Simulation summary

alpha-quartz GeO2 in P3_121, No. 152, pair made of a phosphorus-for-germanium substitution and an yttrium-for-germanium substitution, charge state +1, total spin 1/2, approximate point group C1 by r2SCAN on HSE06 geometries (remark: a lower, rearranged state exists) -> net spin on all the Ge atoms -0.01 electrons, net spin on all the O atoms 1.02 electrons, net spin on all the P atoms 0.00 electrons, net spin on all the Y atoms -0.01 electrons
Ge-I, sulfur-vacancy complex, experimental lattice parameters, q = +1, S = 1/2, approximately Cs symmetry by HSE06 hybrid DFT (remark: probably depends on the cell's size; sensitive to the k-mesh) -> net spin on all the Ge atoms 0.99 electrons, net spin on all the S atoms 0.01 electrons